{"compound": "LiLaZn2Ge2", "space_group": "P-3m1", "method": "HSE", "calculated electronic band gap [eV]": 0.00}
{"compound": "FeRhNbO6", "space_group": "P4_2nm", "method": "r2SCAN+U shifted to the HSE06 gap", "refractive index perpendicular to the c axis at 589 nm": 3.57, "RI at 589 nm (along c)": 3.38}